DFT results

Within r2SCAN, Al substituting for Sc at the Σ5 (210)[001] symmetric tilt grain boundary in L1_2-Al₃Sc (substituting on the most open Sc site, one antisite atom per 1.12 nm²) (remark: not checked against measurements) is found to have a solute segregation energy, referenced to a substitutional site in bulk Al₃Sc (negative values favour segregation) of -0.19 eV.